First-principles data

crystal, space group, functional, result
monoclinic Sr2(CN2)BrCl, "Cm, monoclinic", r2SCAN, mean Bader basin volume (Sr) 18.7 Å³; mean Bader basin volume (C) 6.7 Å³; mean Bader basin volume (N) 18.9 Å³; mean Bader basin volume (Br) 37.8 Å³; mean Bader basin volume (Cl) 33.8 Å³
orthorhombic Y2Fe2Rh3B4, "Fmmm, orthorhombic", r2SCAN, mean Bader basin volume (Y) 14.8 Å³; mean Bader basin volume (Fe) 12.3 Å³; mean Bader basin volume (Rh) 17.7 Å³; mean Bader basin volume (B) 9.5 Å³
CaCu3Zn2, Cmcm, r2SCAN, mean Bader basin volume (Ca) 14.8 Å³; mean Bader basin volume (Cu) 17.3 Å³; mean Bader basin volume (Zn) 16.0 Å³
tetragonal ZnFeSi4O10, "P4/ncc, tetragonal", r2SCAN+U, mean Bader basin volume (Zn) 9.6 Å³; mean Bader basin volume (Fe) 14.2 Å³; mean Bader basin volume (Si) 2.7 Å³; mean Bader basin volume (O) 15.8 Å³